{"compound": "HfO2", "space_group": "Pca21", "system": "C on O's site next to La on Hf's site, charge 0, spin 1/2, on the O site with 4 Hf at a mean 2.18 Å, about C1 symmetry, nucleus: Hf with 6 O at 2.05 to 2.17 Å and 1 C at 2.57 Å, 2.57 Å from the atom with the most spin", "method": "PBEsol on HSE06 geometries", "remark": "the electron may be partly the host's own", "integrated spin magnetization in the atom's Voronoi volume [electrons]": 0.067}
{"compound": "hexagonal La2O3", "system": "Co dopant on a La site, charge +1, spin 5/2, about C3v symmetry, nucleus: La with 7 O at 2.32 to 2.72 Å, 3.35 Å from the atom with the most spin, mean of 3 alike", "method": "HSE06", "integrated spin magnetization in the atom's Voronoi volume [electrons]": -0.002, "s-projected spin magnetization within the atom's PAW sphere [electrons]": 0.001, "integrated p spin density inside the atomic PAW sphere [electrons]": 0.003, "Nd↑ − Nd↓ in the atom's PAW sphere [electrons]": -0.004}
{"compound": "amorphous oxide with a metal composition of In:Ga:Zn = 1:1:4", "system": "O atom (bonded to 1 Ga and 3 Zn; 2.71 Å from the defect) at an O vacancy with one H 2.1 Å away (charge -1; as H on metal; the missing O was bonded to 1 Ga and 2 Zn; the metals nearest to the vacant site are Ga at 1.5 Å, Zn at 1.6 Å, Zn at 1.9 Å, Ga at 3.3 Å and Zn at 3.4 Å)", "method": "r2SCAN", "remark": "such values missed their lab check; a learned potential made the glass; it may ionize in a larger cell; metals trap two of the electrons, and in HSE06 such forms are almost never as stable as charge +1", "electric quadrupole coupling constant C_Q of the O-17 nucleus [MHz]": 2.02, "electric field gradient asymmetry parameter": 0.47}
{"compound": "diamond cubic Si", "space_group": "Fd-3m", "system": "substitutional Ga atom neighboring a Mn interstitial, charge +1, spin 5/2, about C3v symmetry, nucleus: Ga with 4 Si at 2.33 to 2.49 Å and 1 Mn at 2.47 Å, part of the defect, 2.47 Å from the atom with the most spin", "method": "DD-PBE0 on HSE06 geometries", "integrated spin magnetization in the atom's Voronoi volume [electrons]": 0.073}